## SnSe (tin(II) selenide) (I4/m), at 1 GPa
DFT (PBEsol) results
hole effective mass (harmonic mean over directions): 0.154 m_e
measured: SnSe (orthorhombic, distorted NaCl, Pnma) at ambient pressure: hole mass 0.15 m_e

## Ti<sub>6</sub>CSb (R-3)
SCAN+rVV10 results
remark: doubtful: it includes the strain energy of another functional's geometry
E<sub>form</sub>: -0.48 eV/atom